Computed values

formula & space group & functional & result \\
\hline
rhombohedral Bi4Te3Se3 & R-3m & GFN1-xTB (tight binding) & shear modulus (Hill average) 10.39 GPa; Young's modulus (Hill average) 28.74 GPa; elastic constant C11 69.60 GPa; elastic constant C12 33.11 GPa; elastic constant C13 32.37 GPa; elastic constant C33 44.07 GPa \\
monoclinic VRuCoNiSi8 & Cm & MACE-MPA-0 (machine-learned potential) & shear modulus (Hill average) 46.57 GPa; Young's modulus (Hill average) 126.6 GPa; highest zone-centre vibration of the computed cell 444.6 cm⁻¹; energy of mixing from Ru2CoNiSi8 and V2CoNiSi8 in the C2/m structure 24.55 meV/atom; Poisson's ratio (Hill average) 0.359; longitudinal speed of sound in a polycrystal 6.611 km/s \\
InGaSSe & R3m & SevenNet-0+D3(BJ) (machine-learned potential) & shear modulus (Hill average) 15.20 GPa; Young's modulus (Hill average) 39.34 GPa; elastic constant C11 79.57 GPa; elastic constant C12 29.23 GPa; elastic constant C13 10.33 GPa; elastic constant C33 45.58 GPa \\
CoCuAl2 & P4/mmm & MACE-MPA-0 (machine-learned potential) & shear modulus (Hill average) 70.94 GPa; Young's modulus (Hill average) 184.9 GPa; elastic constant C11 219.6 GPa; elastic constant C12 124.4 GPa; elastic constant C13 131.0 GPa; elastic constant C33 199.1 GPa \\